Calculated properties

[r²SCAN] polar o-HfO₂ with 12.5% of the cations replaced by Lu and 3.12% of the O sites left vacant as compensation, fully relaxed Hf₂₈Lu₄O₆₂ supercell, one special quasi-random structure (remark: not checked against measurements): unit-cell edge length a = 5.249 Å, unit-cell parameter b = 5.057 Å, unit-cell edge c = 5.109 Å
[r²SCAN] polar orthorhombic (Pca21) HfO2 with Ce on 6.25% of the cation sites, (001) film at 0% biaxial strain, one quasi-random Hf30Ce2O64 cell (remark: not checked against measurements): unit-cell edge length a = 5.268 Å, unit-cell parameter b = 5.058 Å, unit-cell edge c = 5.089 Å
[r2SCAN+rVV10] h-BN-like Al₀.₆₇Sc₀.₃₃N with 8.33% Ga substitution on the cation sublattice, layers constrained to be planar, epitaxial constraint: wurtzite-phase (0001), biaxial strain -1%, single quasirandom configuration, Al₂₈Sc₁₆Ga₄N₄₈ (remark: not checked against measurements): unit-cell edge length a = 3.233 Å, unit-cell edge c = 4.577 Å
[r2SCAN+rVV10] cubic rocksalt (B1) AlN with zinc and tantalum substituting 16.7% and 8.33% of the cations, respectively, fully relaxed Al₃₆Zn₈Ta₄N₄₈ supercell, one special quasi-random structure (remark: not checked against measurements): unit-cell edge length a = 4.133 Å
[r2SCAN+rVV10] polar o-Hf₀.₅Zr₀.₅O₂ with 3.12% of the cations replaced by Ca and 1.56% of the O sites left vacant as compensation, (001) thin film under -1% biaxial strain, one quasirandom Zr₁₆Hf₁₅CaO₆₃ supercell (remark: not checked against measurements): unit-cell edge length a = 5.200 Å, unit-cell parameter b = 4.994 Å, unit-cell edge c = 5.117 Å
[r²SCAN] Fe2P-type Pt₂Ge: lattice parameter along the a axis = 6.714 Å, unit-cell edge length c = 3.568 Å [expt.: a = 6.67, c = 3.52 Å (C22)]
[r²SCAN] wurtzite-type ZnO with lithium substituted on 8.33% and scandium on 8.33% of the cation sites, fully relaxed Zn₄₀Li₄Sc₄O₄₈ supercell, one special quasi-random structure (remark: not checked against measurements): unit-cell edge length a = 3.263 Å, unit-cell edge c = 5.155 Å
[LDA] perovskite SrTiO3 with 6 Zr for Ti in 8 formula units, one quasi-random cell, stress-free, space group P21, pseudocubic axes a ≤ b ≤ c (remark: not checked against measurements): unit-cell edge length a = 4.003 Å, b lattice parameter = 4.009 Å, cell parameter along the c axis = 4.015 Å, volume per formula unit = 64.43 Å3, average inter-octahedral bond angle at the shared anions = 157.3 °, max. cell-angle deviation from 90° = 0.2 °
[HSE06] Al-substituted polar orthorhombic Hf₀.₅Zr₀.₅O₂ with Al on 6.25% of cation sites, having compensating vacancies on 1.56% and uncompensated vacancies on 3.12% of its O sites, fully relaxed Hf₁₅Zr₁₅Al₂O₆₁ supercell, one special quasi-random structure (remark: not checked against measurements): unit-cell edge length a = 5.225 Å, unit-cell parameter b = 5.016 Å, unit-cell edge c = 5.044 Å
[r²SCAN] h-BN-like ZnO with 25% Cd substitution on the cation sublattice, layers constrained to be planar, fully relaxed Zn₃₆Cd₁₂O₄₈ supercell, one special quasi-random structure (remark: not checked against measurements): unit-cell edge length a = 3.518 Å, unit-cell edge c = 4.581 Å
[GGA-PBEsol] polar o-phase of ZrO₂ (Pca2₁), (101) film, ε_xx = ε_yy = +1% (remark: not checked against measurements): unit-cell edge length a = 5.259 Å, unit-cell parameter b = 5.101 Å, unit-cell edge c = 5.074 Å
[LDA] wurtzite-type GaN with calcium substituted on 12.5% and tin on 12.5% of the cation sites, fully relaxed Ga₃₆Ca₆Sn₆N₄₈ supercell, one special quasi-random structure (remark: not checked against measurements): unit-cell edge length a = 3.268 Å, unit-cell edge c = 5.257 Å
[GGA-PBEsol] wurtzite GaN with Sc on 16.7% of the cation sites, with the dopants filling adjacent basal planes in turn, stress-free, Ga40Sc8N48 cell: unit-cell edge length a = 3.230 Å, unit-cell edge c = 5.236 Å
[LDA] anatase TiO2, (101) film at +3% biaxial strain, space group C2/m, the ideal anatase cell's axes (remark: not checked against measurements): unit-cell edge length a = 3.671 Å, b lattice parameter = 3.855 Å, cell parameter along the c axis = 9.683 Å, volume per formula unit = 34.23 Å3, max. cell-angle deviation from 90° = 2.1 °
[GGA-PBEsol] Ga₀.₇₅Sc₀.₂₅N:O in the held-flat layered hexagonal structure, O on 12.5% of anion sites, compensating cation vacancies on 4.17% of cation sites, fully relaxed Ga₃₄Sc₁₂N₄₂O₆ supercell, one special quasi-random structure (remark: not checked against measurements): unit-cell edge length a = 3.431 Å, unit-cell edge c = 4.519 Å
[RPBE] Pd [Fm-3m]: lattice parameter along the a axis = 3.979 Å [expt.: a = 3.89 Å (cubic)]